Computed values

RPBE//PBE0-D3(BJ) predicts that the gas-phase reaction CO2 → CO + O (remark: not checked against measurements) has a heat of reaction, ΔH, at 298 K of 561.0 kJ/mol.

r²SCAN ΔSCF on r²SCAN+rVV10 geometries predicts that a surface Ga atom (bonded to 5 O; 4.4 Å below the adsorbate-free surface's top heavy atom) beside intact adsorbed TiCl4 on am-InGaZnO₄ with a surface OH concentration of 6.9 per nm² (adsorption density 0.86 nm⁻²) (remark: its lab check passed, but had no case like this; one small patch, and a learned potential made the glass; the surface is metastable, as it has a lower form; a bond of the surface opens) has a Ga 2p3/2 relative binding energy (substrate line set to zero) of 0.39 eV, an initial-state component of the Ga 2p3/2 binding energy shift with respect to the substrate line of 0.25 eV and a Ga 2p3/2 final-state shift vs. the substrate line of 0.14 eV.

optB88-vdW//rev-vdW-DF2 gives the reaction IrO2* → IrO* + O* on Ir(111) (remark: this method puts whole depositions too far uphill) a ΔE_r (each adsorbed species calculated separately) of -0.37 eV.

ωB97M-V//r²SCAN+rVV10 predicts that H2O2 adsorbed on amorphous Si3N4 with 4.3 NH2 and 4.3 NH per nm² (coverage 0.86 per nm², intact) (remark: not checked against measurements; one small patch, and a learned potential made the glass; the surface is metastable, as it has a lower form) has an electronic adsorption energy ΔE_ads, exothermic negative of -0.94 eV.